Calculated properties

## elementary step NH3* → NH2* + H* on CO-covered Mo(110) with 7.1 preadsorbed CO per nm², simulation cell of 1.12 nm² in the surface plane
rev-vdW-DF2 results
remark: this method missed its lab check on clean surfaces' barriers; the layer rearranges into a higher form than its reference, and a lower one may exist; any barrier to entering the layer is left out
energy of the transition state relative to the gas-phase reactant: -0.37 eV